Hf2SSeTe2 (Cm, monoclinic), 2D form, 1L
functional: rev-vdW-DF2
remark: doubtful: it includes the strain energy of another functional's geometry
enthalpy of formation: -1.1 eV/atom

half-Heusler TiPtGe (F-43m, cubic)
functional: LDA
remark: doubtful: it includes the strain energy of another functional's geometry
enthalpy of formation: -0.9 eV/atom

KH (Fm-3m)
functional: LAK
remark: doubtful: it includes the strain energy of another functional's geometry
enthalpy of formation: -0.3 eV/atom
measured: formation enthalpy = -57.8 kJ/mol (298 K, standard heat of formation)

AgNiAu2Sn2 (Cmcm)
functional: PET-OMat-S (machine-learned potential)
enthalpy of formation: -0.1 eV/atom

LiCuS (P63/mmc, hexagonal)
functional: SevenNet-0 (machine-learned potential)
enthalpy of formation: -0.7 eV/atom

YMn6Si4Ge2 (P6/mmm, hexagonal)
functional: PBE
enthalpy of formation: -0.4 eV/atom

CoNi4Al3Si2 (Amm2, orthorhombic)
functional: SCAN
remark: doubtful: it includes the strain energy of another functional's geometry
enthalpy of formation: -0.6 eV/atom

KNaTaNbO6 (Pmm2, orthorhombic)
functional: MACE-MPA-0 (machine-learned potential)
enthalpy of formation: -2.7 eV/atom

ordered Si2.5Ge0.5N4 (I-4, tetragonal)
functional: r²SCAN+D3(BJ)
remark: doubtful: it includes the strain energy of another functional's geometry
enthalpy of formation: -1.1 eV/atom

Tl3AsSeS2 (Cm)
functional: PBEsol
enthalpy of formation: -0.3 eV/atom

Na2LiN3O6 (Imm2, orthorhombic)
functional: revPBE
remark: doubtful: it includes the strain energy of another functional's geometry
enthalpy of formation: -0.8 eV/atom

BiSbTe3 (P21/m, monoclinic)
functional: LDA
remark: doubtful: it includes the strain energy of another functional's geometry
enthalpy of formation: -0.2 eV/atom